Computed values

Task: estimate the HSE06@PBE result for trigonal ordered InTe0.25Se0.5S0.25 in P3m1 (P3m1 chemical order, 12% hetero-pairs).
Answer: computed band gap E_g 0.73 eV

Task: estimate the PBEsol result for trigonal Al2InAs3 in P3m1 ([0001] axis strained uniaxially by +2.4%).
Answer: computed band gap E_g 0.58 eV

Q: What does HSE06@PBE give for trigonal BeMgO2 in P3m1 ([1-100] axis strained uniaxially by +1%)?
A: The computed band gap E_g is 6.28 eV.

Task: estimate the r2SCAN+rVV10 result for orthorhombic ordered Mg0.75Zn0.25O in Pmmm (under +1.12% shear between [001] and [100]).
Answer: computed band gap E_g 3.47 eV

Q: What does r2SCAN+rVV10 give for hexagonal AlBSb2 in P-6m2?
A: The computed band gap E_g is 0.00 eV.

Q: What does HSE06@PBE give for orthorhombic ordered SnS1.5Se0.5 in Imm2?
A: The computed band gap E_g is 1.45 eV.

Q: What does GLLB-SC give for tetragonal TaAgO3?
A: The computed band gap E_g is 3.93 eV.

Q: What does HSE06 give for CdHg3Zn2O6 in P3m1 (at 6 GPa)?
A: The computed band gap E_g is 0.00 eV.

Measurements on unstrained InP (F-43m) find a band gap of 1.35 eV (300 K).
Q: What does PBEsol give for zinc-blende InP ((001) biaxial strain, ε = +0.5%)?
A: The computed band gap E_g is 0.27 eV.

Task: estimate the PBE+D3(BJ) result for Hf2Mo2S3Te5 in Pm.
Answer: computed band gap E_g 0.00 eV

Measurements on BP (F-43m) find a band gap of 2.0 eV (298 K).
Task: estimate the PW91 result for rock-salt BP.
Answer: computed band gap E_g 0.00 eV

In the lab, unstrained NiLaSi (I41md) shows a band gap of 0 eV (a metal, no gap).
Q: What does PBEsol give for tetragonal NiLaSi in I4_1md (under biaxial strain of -4.5% in the (001) plane, other dimensions fixed)?
A: The computed band gap E_g is 0.00 eV.